Calculated properties

According to MACE-MPA-0 (machine-learned potential), a neutral Al vacancy (next to 4 Al, 4 Cu and 4 Pt) in Pt3Cu2Al3 [P4mm] (32-atom cell, from the pure elements) has a ΔE<sub>f</sub> of 1.72 eV.
According to r2SCAN+D4, a neutral nitrogen-site vacancy (site 2 of 2) in CuBaN [P-1] (36-atom supercell, referenced to the pure elements) (remark: doubtful: it includes the strain energy of another functional's geometry) has a ΔE<sub>f</sub> of 2.08 eV.
According to PBEsol, a neutral sulfur-site vacancy (4-fold site) in Co<sub>6</sub>SrS<sub>8</sub> [R-3] (30-atom supercell, referenced to the pure elements) has a ΔE<sub>f</sub> of 2.35 eV.
At the HSE06 level, neutral magnesium on the scandium site in Zr<sub>2</sub>ScMg [Pmm2] (32-atom supercell, referenced to the pure elements) (remark: doubtful: it includes the strain energy of another functional's geometry) shows a ΔE<sub>f</sub> of 0.20 eV.
According to r2SCAN+SOC, neutral palladium on the yttrium site in SnPdY [P31m] (27-atom supercell, referenced to the pure elements) has a ΔE<sub>f</sub> of 2.74 eV.
At the AM05 level, a neutral Sn vacancy in Pb3SnSSe3 [Amm2] (32-atom cell, from the pure elements) (remark: doubtful: it includes the strain energy of another functional's geometry) shows a ΔE<sub>f</sub> of 1.68 eV.
According to SevenNet-l3i5 (machine-learned potential), a neutral strontium-site vacancy in CuSrF<sub>4</sub> [I4/mcm] (24-atom supercell, referenced to the pure elements) has a ΔE<sub>f</sub> of 10.22 eV.
According to AM05, neutral germanium on the arsenic site (next to 3 Ge) in BeNa<sub>2</sub>GeAs<sub>2</sub> [P3m1] (54-atom supercell, referenced to the pure elements) (remark: doubtful: it includes the strain energy of another functional's geometry) has a ΔE<sub>f</sub> of 1.14 eV.
According to MS-B86bl, a neutral palladium-site vacancy (site 1 of 3) in Ni<sub>2</sub>PdSe<sub>2</sub> [C2/m] (40-atom supercell, referenced to the pure elements) (remark: doubtful: it includes the strain energy of another functional's geometry) has a ΔE<sub>f</sub> of 0.42 eV.
According to r2SCAN+rVV10, a neutral Cr vacancy (site 3 of 3) in CsCr5S8 [C2/m] (28-atom cell, from the pure elements) (remark: not the ground state; doubtful: it includes the strain energy of another functional's geometry) has a ΔE<sub>f</sub> of 4.47 eV.
At the PET-OMat-S (machine-learned potential) level, a neutral hafnium-site vacancy in Al<sub>4</sub>HfSc [F-43m] (48-atom supercell, referenced to the pure elements) shows a ΔE<sub>f</sub> of 2.46 eV.
At the SOGGA11 level, a neutral Rb vacancy in RbKCa2Sb2 [P4mm] (24-atom cell, from the pure elements) (remark: doubtful) shows a ΔE<sub>f</sub> of 1.94 eV.
According to r2SCAN, neutral strontium on the antimony site in InSr<sub>2</sub>SbO<sub>6</sub> [P2<sub>1</sub>/c] (40-atom supercell, referenced to the pure elements) (remark: doubtful) has a ΔE<sub>f</sub> of 5.81 eV.
According to LDA, a neutral sulfur-site vacancy (3-fold site) in Cd<sub>5</sub>PbS<sub>2</sub>Se<sub>4</sub> [Cm] (36-atom supercell, referenced to the pure elements) (remark: doubtful: it includes the strain energy of another functional's geometry) has a ΔE<sub>f</sub> of 3.06 eV.
At the PBEsol level, a neutral Ga vacancy in LaCuGa [P31m] (27-atom cell, from the pure elements) shows a ΔE<sub>f</sub> of 2.11 eV.
At the BLYP level, a neutral hydrogen interstitial in Ta<sub>2</sub>NaRbO<sub>6</sub> [P4/mmm] (30-atom supercell, referenced to the pure elements) (remark: doubtful: it includes the strain energy of another functional's geometry) shows a ΔE<sub>f</sub> of 1.27 eV.
According to PET-OMat-S (machine-learned potential), a neutral Al vacancy (site 1 of 2) in Ga3Al4N7 [C2/m] (42-atom cell, from the pure elements) has a ΔE<sub>f</sub> of 6.70 eV.
According to r2SCAN+SOC, a neutral carbon interstitial in Pd<sub>12</sub>W [Im-3] (W-rich case, periodic cell with 26 atoms) (remark: doubtful: it includes the strain energy of another functional's geometry) has a ΔE<sub>f</sub> of 0.98 eV.
At the HSE06 level, a neutral silicon-site vacancy (site 1 of 3) in Si<sub>4</sub>GeSn<sub>3</sub> [Amm2] (32-atom supercell, referenced to the pure elements) (remark: doubtful: it includes the strain energy of another functional's geometry) shows a ΔE<sub>f</sub> of 1.73 eV.
At the HSE06 level, a neutral Ni interstitial in Y3NiAl3 [P-1] (28-atom cell, from the pure elements) (remark: doubtful: it includes the strain energy of another functional's geometry) shows a ΔE<sub>f</sub> of 0.10 eV.
At the r2SCAN level, a neutral native arsenic interstitial in AlIn<sub>2</sub>PAs<sub>2</sub> [P1] (24-atom supercell, referenced to the pure elements) (remark: doubtful: it includes the strain energy of another functional's geometry) shows a ΔE<sub>f</sub> of 3.48 eV.
At the r2SCAN level, a neutral iron-site vacancy (site 2 of 4) in Fe<sub>13</sub>Si<sub>3</sub> [Pm-3m] (Fe-rich case, periodic cell with 32 atoms) (remark: doubtful: it includes the strain energy of another functional's geometry) shows a ΔE<sub>f</sub> of 1.71 eV.
According to r2SCAN+D3(BJ), a neutral Se-on-Pt antisite (site 3 of 5) in Pt5Se9Te [P3m1] (60-atom cell, from the pure elements) has a ΔE<sub>f</sub> of 1.98 eV.
At the r2SCAN level, a neutral nickel-site vacancy (10-fold site) in Ni<sub>9</sub>Nb<sub>2</sub>La [C2/m] (36-atom supercell, referenced to the pure elements) shows a ΔE<sub>f</sub> of 1.86 eV.